Calculated properties

With HSE06, we obtain for KRb3CdP2 [R3m] a calculated VBM–CBM gap of 1.31 eV.
With HISS, we obtain for Zr8C3N2 (110) [C2/m] (5.6 Å film) a calculated VBM–CBM gap of 0.00 eV.
With SG4, we obtain for the (110) surface of Hf5Fe4Pd [P4/mmm] (8.7 Å film) a calculated VBM–CBM gap of 0.00 eV.
With r2SCAN+D3(BJ)-ATM, we obtain for Ga4BNP4 (010) [Cm] (3.6 Å film) a calculated VBM–CBM gap of 2.12 eV.
Calculations on LaYO3 [Pmn21] with MN12-SX yield a calculated VBM–CBM gap of 3.95 eV.
Calculations on the (110) surface of vacancy-ordered double perovskite Rb2PdBr6 [Fm-3m] (3.6 Å film) with HISS yield a calculated VBM–CBM gap of 2.65 eV.
Calculations on Ta4Mo3 (100) [C2/m] (10.1 Å film) with LDA yield a calculated VBM–CBM gap of 0.00 eV.
With HSE06, we obtain for Sc6RuCo (100) [I4/mmm] (4.4 Å film) a calculated VBM–CBM gap of 0.00 eV.
Calculations on rutile magnesium fluoride [P42/mnm] with HSE06 yield a calculated VBM–CBM gap of 9.39 eV. Experimentally, MgF2 (P42/mnm) has an optical gap of 11.8 eV (single crystal).
Calculations on KMgAgSe2 [P2/c] with HSE06 yield a calculated VBM–CBM gap of 2.87 eV.
With HISS+SOC, we obtain for an ultrathin sheet of CaTlI3 [P21/m] (2 layers) a calculated VBM–CBM gap of 3.81 eV.
Calculations on ScSbTe [I4/mmm] with SCAN+rVV10 yield a calculated VBM–CBM gap of 0.00 eV.
Calculations on Ba2SrAu6 (10-10) [P6/mmm] (14.3 Å film) with WC yield a calculated VBM–CBM gap of 0.00 eV.
Calculations on a sheet of LiCrBr4 [P2/m] (3 layers) with HISS yield a calculated VBM–CBM gap of 2.91 eV.
With r2SCAN, we obtain for ZrPtGe [P63mc] a calculated VBM–CBM gap of 0.00 eV.
Calculations on pyrite palladium pernitride (001) (9.7 Å film) with PBEsol yield a calculated VBM–CBM gap of 0.00 eV.
With vdW-DF-C09, we obtain for cobalt distannide (101) [I4/mcm] (10.2 Å film) a calculated VBM–CBM gap of 0.00 eV.
Calculations on the (001) surface of AgAl [Fd-3m] (6.0 Å film) with HSE06 yield a calculated VBM–CBM gap of 0.00 eV.
With HISS, we obtain for CoTeO3 [Pnma] (remark: not the ground state) a calculated VBM–CBM gap of 4.61 eV.
Calculations on La3AuAl3Si2 [P-62m] with PBEsol yield a calculated VBM–CBM gap of 0.00 eV.
With HISS, we obtain for zinc metasilicate (100) [Pnma] (9.8 Å film) a calculated VBM–CBM gap of 5.29 eV.
With HISS, we obtain for LaIr2GeSi (100) [I4mm] (16.5 Å film) a calculated VBM–CBM gap of 0.00 eV.
Calculations on CaCoGa4 (001) [Pmma] (6.8 Å film) with SG4 yield a calculated VBM–CBM gap of 0.00 eV.
With BEEF-vdW, we obtain for In5NP2As2 (010) [Cm] (8.2 Å film) a calculated VBM–CBM gap of 0.87 eV.
Calculations on Ba2InGaO5 [Ima2] with r2SCAN yield a calculated VBM–CBM gap of 2.17 eV.
Calculations on SrTiNiAs2 [I-4m2] with HSE06 yield a calculated VBM–CBM gap of 0.47 eV.
With HISS, we obtain for perovskite sodium iron trifluoride (001) (8.1 Å film) a calculated VBM–CBM gap of 4.49 eV.
With HSE12s+SOC, we obtain for YbAl2Ge2 (0001) [P-3m1] (6.7 Å film) (remark: doubtful) a calculated VBM–CBM gap of 0.63 eV.
With r2SCAN+D3(BJ), we obtain for Sn3S3Se2Te [Cm] a calculated VBM–CBM gap of 0.26 eV.
Calculations on PdCu2Al3 [P4/mmm] with LDA yield a calculated VBM–CBM gap of 0.00 eV.
With LMBJ, we obtain for Ba2MgSi2O7 [P-421m] a calculated VBM–CBM gap of 7.40 eV. Experiment gives Ba2MgSi2O7 (phase not stated) a band gap of 7.44 eV (approximate, host of Eu-doped phosphor, photoluminescence excitation).
With HSE06, we obtain for a (110) film of TaAu2Cu (about 8 Å thick, with Pd for the outermost Au) a calculated VBM–CBM gap of 0.00 eV.